hybrid DFT (HSE06) run on GeZr2 (I4/mcm) finished: near-Fermi-level density of states (DOS, window half-width ≈ 0.4 eV) = 0.391 states/eV per atom
HSE12s run on CCuInY2 (P4/mmm) finished: near-Fermi-level density of states (DOS, window half-width ≈ 0.4 eV) = 0.511 states/eV per atom